{"formula": "ZrCl₄", "sg": "P2/c, no. 13", "xc": "RPBE//rev-vdW-DF2", "remark": "not checked against measurements; has imaginary modes", "ΔHf(298 K) from Zr(s) and Cl₂(g, 1 bar), harmonic approximation [eV atom⁻¹]": -1.746}
{"formula": "MoO₂I₂", "sg": "C2/c, no. 15", "xc": "r2SCAN+rVV10//rev-vdW-DF2", "remark": "not checked against measurements; has imaginary modes; its phonons are doubtful", "harmonic-phonon ΔHf at 298 K relative to Mo(s), O₂(g) at 1 bar and I2(g) at 1 bar [eV atom⁻¹]": -1.385}
{"formula": "W₂B", "sg": "I4/mcm, no. 140", "xc": "rev-vdW-DF2", "remark": "not checked against measurements", "ΔfH at T = 298 K within the harmonic approximation [eV atom⁻¹]": -0.269}
{"formula": "Ta₃Br₇", "sg": "Cmce, no. 64", "xc": "rev-vdW-DF2", "remark": "not checked against measurements", "ΔHf(298 K) from Ta(s) and Br₂(g, 1 bar), harmonic approximation [eV atom⁻¹]": -1.088}
{"formula": "MoAl4", "sg": "Cm", "xc": "optB88-vdW//rev-vdW-DF2", "ΔfH at T = 298 K within the harmonic approximation [eV atom⁻¹]": -0.261}
{"formula": "MoSi2-type Ti2Zn", "sg": "I4/mmm", "xc": "optB88-vdW//rev-vdW-DF2", "remark": "not checked against measurements", "ΔfH at T = 298 K within the harmonic approximation [eV atom⁻¹]": -0.163}
{"formula": "C40 NbSi₂", "xc": "RPBE//rev-vdW-DF2", "ΔfH at T = 298 K within the harmonic approximation [eV atom⁻¹]": -0.532}
{"formula": "Ru₄Si₃", "sg": "Pnma, no. 62", "xc": "RPBE//rev-vdW-DF2", "ΔfH at T = 298 K within the harmonic approximation [eV atom⁻¹]": -0.517}